DFT results

formula & symmetry & functional & result \\
\hline
Al4Pd2MgSc & Amm2 & r2SCAN meta-GGA & width of the hyperbolic frequency range 0.00 eV; absorptive part ε_2 of the interband dielectric function averaged from 800 to 2500 nm 40 \\
SrCu3Zr4O12 & Im-3 & r²SCAN + spin-orbit coupling & local orbital moment on Cu for spin quantisation along the a axis 0.044 μB \\